DFT results

Zn<sub>3</sub>MoN<sub>4</sub> (space group Pmn2<sub>1</sub>) by r2SCAN+D4 => formation energy -0.4 eV atom⁻¹
Tl<sub>2</sub>SrSe<sub>2</sub> (space group R-3m) by r²SCAN => formation energy -1.2 eV atom⁻¹
Ga8SbAs7 (space group P-42m) by r2SCAN+rVV10 => formation energy -0.4 eV atom⁻¹
V<sub>3</sub>Sn (space group Cmcm), no spin by r²SCAN => formation energy -0.1 eV atom⁻¹; vs experimental value: V3Sn (cubic, Pm-3n): formation enthalpy -66.9 kJ/mol (298 K)